First-principles data

hcp Hf (P63/mmc), r2SCAN structure by r²SCAN + SOC => ballistic conductance per unit area across the (0001) plane 0.552 ×10¹⁵ S/m², ballistic conductance per unit area across the (10-10) plane 0.498 ×10¹⁵ S/m², ballistic conductance per unit area across the (11-20) plane 0.508 ×10¹⁵ S/m², ballistic conductance per unit area across the (10-11) plane 0.513 ×10¹⁵ S/m²
a-Al2O3 with a surface OH coverage of 7.2 per nm², reaction O-H* + Si2H6 → O-SiH2(SiH3)* + H2, 1.11 nm² cell, gas at 10 Pa by transition-state theory on r²SCAN+rVV10 (remark: this method missed its lab check on sticking probabilities; includes a surface proton's move; one patch of a glass that a learned potential made; the slab has a lower form; with estimated vibrations) => log10 of the net turnover frequency in s⁻¹ at 150 °C, neglecting competing reactions -5.0, log10 of the net turnover frequency in s⁻¹ at 250 °C, neglecting competing reactions -4.2, log10 of the net turnover frequency in s⁻¹ at 350 °C, neglecting competing reactions -3.6, log10 of the net turnover frequency in s⁻¹ at 450 °C, neglecting competing reactions -3.2